- reaction Ru(Me-amd)(CO)2* → Ru(CO)2* + Me-amd* on Ru(10-15), Me-amd: N,N'-dimethylacetamidinate: RPBE//rev-vdW-DF2 (remark: the top lies below the separated reactants or products) activation energy (E_a) relative to the adsorbed reactant state -0.15 eV
- gaseous IrH(PF3)⁺, doublet, cation of: hydrido(trifluorophosphine)iridium: ωB97X-D3(BJ) zero-point energy 0.519 eV, lowest normal-mode frequency (harmonic) 140 cm^-1, largest harmonic wavenumber 2450 cm^-1
- BPSG oxide with atomic ratios B/Si = 3/14 and P/Si = 2/14 (simulation cell Si28B6P4O75), reaction Si-O + H2O → Si-OH + H-O of one molecule with one Si-O bond, single 1.62 Å bond picked for low TS energy, attacked Si 4-fold coordinated by O, leaving O 2-fold coordinated by Si, bond angle at that O 133°: PBE0-D3(BJ) on r²SCAN+rVV10 geometries (remark: not checked against measurements; the glass is a bond-switching model) ΔE(free molecule + empty glass → pre-reaction complex) -0.91 eV
- the reaction 4 CoAl(s) + CoH(PF3)4(g) → 4 AlF3(s) + Co2P(s) + 3 CoP(s) + 1/2 H2(g): rev-vdW-DF2 (remark: this method missed its lab check, putting depositions too far uphill) ΔE_rxn (electronic) -19.78 eV, reaction Gibbs energy at 200 °C with all gaseous species at partial pressures of 1 bar -18.53 eV, reaction Gibbs energy at 300 °C with all gaseous species at partial pressures of 1 bar -18.26 eV, reaction Gibbs energy at 400 °C with all gaseous species at partial pressures of 1 bar -18.00 eV